Computed values

SrRhF$_7$ (No. 2) | r2SCAN | E$_{form}$: -2.49 eV atom⁻¹
RbCr$_5$Se$_8$ (No. 10) | r2SCAN | E$_{form}$: -0.92 eV atom⁻¹
Bi2OS2 (P4/nmm) | r2SCAN+rVV10 | cell volume per atom: 21.7 Å3/atom
NaTl$_2$FeO$_6$ (No. 14) | r2SCAN+U | cell volume per atom: 11.9 Å3/atom
DySI (No. 14) | r2SCAN (remark: 4f levels left out) | computed smallest direct band-gap energy E$_g$,dir: 2.60 eV
tetragonal K2RuSbO6 (P4/mmm) | r2SCAN | ρ: 5.45 g/cm3 | cohesive energy: 4.27 eV atom⁻¹ | DOS at the Fermi level: 0.034 per eV per atom
Y4Os3Ga5 (P-1) | r2SCAN | ρ: 9.64 g/cm3 | energy relative to competing phases: 82 meV atom⁻¹ | cohesive energy: 5.11 eV atom⁻¹ | DOS at the Fermi level: 0.59 per eV per atom
MgMn$_3$Rh$_4$Te$_4$ (No. 115) | r2SCAN | ρ: 7.90 g/cm3 | energy relative to competing phases: 62 meV atom⁻¹ | cohesive energy: 4.01 eV atom⁻¹ | DOS at the Fermi level: 0.41 per eV per atom
KHg2AlTe4 (I-42d) | PBE | E$_{form}$: -0.45 eV atom⁻¹
BaRh5 (P6/mmm) | r2SCAN | net magnetization: 0.00 μB/atom
TlTiF$_4$ (No. 74) | r2SCAN | cell volume per atom: 17.7 Å3/atom
Li2NiFe2O5 (Cmcm), element: Fe | r2SCAN | range of ⁵⁷Fe Mössbauer isomer shifts across sites: 0.02 mm/s | ⁵⁷Fe quadrupole splitting: 1.09 mm/s